{"compound": "alpha-quartz O2Si", "space_group": "#154", "system": "Hf–Mg defect pair (Hf_Si–Mg_Si)", "method": "DFT (r2SCAN)", "remark": "the host may rearrange around Hf_Si–Mg_Si(0); the host may rearrange around Mg_Si(0)", "binding energy Eb (isolated defects minus complex) for Hf_Si^{×} + Mg_Si^{×} → (Hf_Si-Mg_Si)^{×} [eV]": 1.60}
{"compound": "CdTe", "system": "As–H defect pair (As_Te–H_i)", "method": "hybrid DFT (HSE06)", "binding energy Eb (isolated defects minus complex) for Fermi level in the middle of the gap [eV]": 1.15, "binding energy Eb (isolated defects minus complex) for Fermi level at the conduction band minimum [eV]": 0.80, "binding energy Eb (isolated defects minus complex) for neutral pair from neutral constituents [eV]": 2.50}
{"compound": "Ge", "system": "B–F defect pair (B_Ge–F_i)", "method": "hybrid DFT (HSE06)", "binding energy Eb (isolated defects minus complex) for Fermi level at the valence band maximum [eV]": 0.79, "binding energy Eb (isolated defects minus complex) for Fermi level in the middle of the gap [eV]": 0.28, "binding energy Eb (isolated defects minus complex) for Fermi level at the conduction band minimum [eV]": -0.27, "binding energy Eb (isolated defects minus complex) for neutral pair from neutral constituents [eV]": 1.03}
{"compound": "cubic Y2O3", "space_group": "Ia-3", "system": "N on O's site next to N on O's site", "method": "hybrid DFT (HSE06)", "binding energy Eb (isolated defects minus complex) for N_O^{•} + N_O^{••} → (N_O-N_O)^{•••} [eV]": 4.20, "binding energy Eb (isolated defects minus complex) for N_O^{×} + N_O^{••} → (N_O-N_O)^{••} [eV]": 4.05, "binding energy Eb (isolated defects minus complex) for N_O^{×} + N_O^{•} → (N_O-N_O)^{•} [eV]": 3.07, "binding energy Eb (isolated defects minus complex) for N_O′ + N_O′ → (N_O-N_O)′′ [eV]": -0.29}
{"compound": "alpha-Al2O3", "system": "C–N defect pair (C_Al–N_O)", "method": "PBE0", "remark": "C_Al–N_O(+4) has rearranged away from the named sites", "binding energy Eb (isolated defects minus complex) for C_Al^{•} + N_O^{•••} → (C_Al-N_O)^{••••} [eV]": 2.73}
{"compound": "GaInO4Zn", "space_group": "#10", "system": "vacancy–H defect pair (V_O–H_i), ordered alloy", "method": "hybrid DFT (HSE06)", "remark": "v_O–H_i(+3) may not be converged", "binding energy Eb (isolated defects minus complex) for V_O^{••} + H_i^{•} → (V_O-H_i)^{•••} [eV]": -0.32}
{"compound": "c-BN", "system": "Mg–vacancy defect pair (Mg_B–V_N)", "method": "PBE0", "remark": "v_N can rearrange into a lower defect", "binding energy Eb (isolated defects minus complex) for Mg_B^{×} + V_N^{••} → (Mg_B-V_N)^{••} [eV]": 3.77, "binding energy Eb (isolated defects minus complex) for Mg_B′ + V_N^{••} → (Mg_B-V_N)^{•} [eV]": 3.72, "binding energy Eb (isolated defects minus complex) for Mg_B′ + V_N^{•} → (Mg_B-V_N)^{×} [eV]": 3.30, "binding energy Eb (isolated defects minus complex) for Mg_B′ + V_N^{×} → (Mg_B-V_N)′ [eV]": 3.36, "binding energy Eb (isolated defects minus complex) for Mg_B′ + V_N′ → (Mg_B-V_N)′′ [eV]": 2.37}
{"compound": "zinc-blende Si0.5Ge0.5", "system": "B–vacancy defect pair (B_Si–V_Ge), ordered alloy", "method": "DFT (r2SCAN)", "remark": "B_Si–v_Ge(-2) can rearrange into a lower defect; B_Si(-1) can rearrange into a lower defect; v_Ge(-1) can rearrange into a lower defect", "binding energy Eb (isolated defects minus complex) for B_Si′ + V_Ge′ → (B_Si-V_Ge)′′ [eV]": -0.28}
{"compound": "beta-N4Si3", "system": "Mg–O defect pair (Mg_Si–O_N)", "method": "hybrid DFT (HSE06)", "remark": "the host may rearrange around Mg_Si–O_N(-3); the host may rearrange around O_N(-3); some electrons of O_N(-3) may be the host's own", "binding energy Eb (isolated defects minus complex) for Fermi level at the conduction band minimum [eV]": -1.69}
{"compound": "OZn", "system": "Mg–N defect pair (Mg_Zn–N_O)", "method": "hybrid DFT (HSE06)", "binding energy Eb (isolated defects minus complex) for Fermi level in the middle of the gap [eV]": -0.17, "binding energy Eb (isolated defects minus complex) for Fermi level at the conduction band minimum [eV]": -0.34, "binding energy Eb (isolated defects minus complex) for neutral pair from neutral constituents [eV]": -0.17}
{"compound": "monoclinic HfO2", "system": "S–vacancy defect pair (S_O–V_O)", "method": "DFT (r2SCAN)", "remark": "a level of S_O–v_O may be missing", "binding energy Eb (isolated defects minus complex) for S_O^{••} + V_O^{••} → (S_O-V_O)^{••••} [eV]": 0.55, "binding energy Eb (isolated defects minus complex) for S_O^{×} + V_O^{••} → (S_O-V_O)^{••} [eV]": 1.37, "binding energy Eb (isolated defects minus complex) for S_O^{×} + V_O^{•} → (S_O-V_O)^{•} [eV]": 0.75, "binding energy Eb (isolated defects minus complex) for S_O^{×} + V_O^{×} → (S_O-V_O)^{×} [eV]": 0.34, "binding energy Eb (isolated defects minus complex) for S_O′ + V_O′ → (S_O-V_O)′′ [eV]": 0.45}
{"compound": "rutile SnO2", "space_group": "P42/mnm", "system": "N on O's site next to Nb on Sn's site", "method": "DFT (r2SCAN)", "remark": "N_O–Nb_Sn(+6) may not be converged; the host may rearrange around N_O–Nb_Sn(+6); N_O(+5) can rearrange into a lower defect; N_O(+5) may not be converged; the host may rearrange around N_O(+5)", "binding energy Eb (isolated defects minus complex) for N_O^{•••••} + Nb_Sn^{•} → (N_O-Nb_Sn)^{••••••} [eV]": -0.36}
{"compound": "cuprite (Cu2O)", "system": "Cl–N defect pair (Cl_O–N_O)", "method": "hybrid DFT (HSE06)", "remark": "Cl_O–N_O(-1) has rearranged away from the named sites; Cl_O–N_O can rearrange into a lower defect", "binding energy Eb (isolated defects minus complex) for Cl_O^{×} + N_O′ → (Cl_O-N_O)′ [eV]": 0.69}
{"compound": "wurtzite AlN", "space_group": "P63mc", "system": "C on N's site next to S on N's site", "method": "PBE0", "binding energy Eb (isolated defects minus complex) for C_N^{•} + S_N^{•} → (C_N-S_N)^{••} [eV]": -0.05, "binding energy Eb (isolated defects minus complex) for C_N^{×} + S_N^{•} → (C_N-S_N)^{•} [eV]": 0.25, "binding energy Eb (isolated defects minus complex) for C_N′ + S_N^{•} → (C_N-S_N)^{×} [eV]": 0.58}
{"compound": "zinc-blende SZn", "space_group": "#216", "system": "Al–vacancy defect pair (Al_Zn–V_Zn)", "method": "hybrid DFT (HSE06)", "remark": "the host may rearrange around Al_Zn–v_Zn(+1); the host may rearrange around v_Zn(+1)", "binding energy Eb (isolated defects minus complex) for Fermi level at the valence band maximum [eV]": 0.18}
{"compound": "cubic diamond (C)", "system": "S–S defect pair (S_C–S_C)", "method": "DFT (r2SCAN)", "binding energy Eb (isolated defects minus complex) for S_C^{•} + S_C^{•} → (S_C-S_C)^{••} [eV]": -0.02, "binding energy Eb (isolated defects minus complex) for S_C^{×} + S_C^{•} → (S_C-S_C)^{•} [eV]": 1.12, "binding energy Eb (isolated defects minus complex) for S_C^{×} + S_C^{×} → (S_C-S_C)^{×} [eV]": 1.81, "binding energy Eb (isolated defects minus complex) for S_C′ + S_C^{×} → (S_C-S_C)′ [eV]": 2.74, "binding energy Eb (isolated defects minus complex) for S_C′ + S_C′ → (S_C-S_C)′′ [eV]": 2.77}